Computed values

Formula & Space group & Case & Theory & Remark & Result & measured \\
\hline
InBiS2 & R-3m & - & PET-OMat-S (machine-learned potential) & - & elastic stiffness constant C44 24.87 GPa; maximum zone-centre vibrational frequency of the computational cell 217.9 1/cm; Voigt-Reuss-Hill Poisson ratio ν_VRH 0.316; polycrystalline longitudinal sound velocity 3.297 km/s; polycrystalline transverse sound velocity 1.709 km/s; elastic Debye temperature θD 190.2 K & - \\
Ga3AlP3Sb & Amm2 & - & r2SCAN & - & CBM effective mass 0.12 m_e & - \\
Co2Fe3 & C2/m & (001) biaxial strain, ε∥ = +2.4%, ε⊥ = 0 & r2SCAN & - & total magnetic moment per atom 2.43 μB/atom & - \\
AgRhS2 & R3m & - & PBEsol+DMFT & - & calculated energy gap 0.96 eV & - \\
NaAgS & P63/mmc & - & vdW-DF3-opt2 & - & formation energy from the elements -0.64 eV atom⁻¹ & - \\
Rb2PbCl6 & P-3m1 & - & PBEsol & - & formation energy from the elements -1.35 eV atom⁻¹ & Rb2PbCl6 (Fm-3m): formation enthalpy = -1293 kJ/mol (single crystal, 298 K) \\
Zn4AlGa3O10 & Fmm2 & - & r2SCAN+rVV10 & - & hole effective mass mh* harmonically averaged over directions 2.723 m_e & - \\
Mg3STe2 & Imm2 & - & r2SCAN & - & hole effective mass mh* harmonically averaged over directions 0.707 m_e & - \\
Li2MgCdBiSb & Pmm2 & +1.8% shear strain between [001] and [100] & mTASK & - & calculated min. direct gap 1.520 eV & - \\
NbIrCuAl & F-43m & on the lattice of NbCoCuAl & TPSS & - & electronic density of states near the Fermi level (within about 0.2 eV) 0.281 states/eV per atom; mean Fermi speed 1.948 10⁵ m/s & - \\
GaAlIn2SbAs3 & Pmm2 & - & r2SCAN+D3(BJ) & doubtful: it includes the strain energy of another functional's geometry & formation energy from the elements -0.37 eV atom⁻¹ & - \\
ZnSnP2 & P-4m2 & 2 GPa & r2SCAN & - & calculated energy gap 0.94 eV & ZnSnP2 (I-42d) at ambient pressure: band gap = 1.45 eV (298 K) \\
Ti3NbAl2C2 & P3m1 & - & PBEsol & - & formation energy from the elements -0.74 eV atom⁻¹ & - \\
FeSi & Pm-3m & -1% (110) biaxial strain & PBEsol & - & average volume per atom 10.1 Å³ per atom & - \\
RuAs4 & P-1 & - & SevenNet-l3i5 (machine-learned potential) & - & elastic Debye temperature θD 272.6 K & - \\
WMoCo2 & Cmmm & on the lattice of TaMoCo2 & WC & - & calculated energy gap 0.00 eV & - \\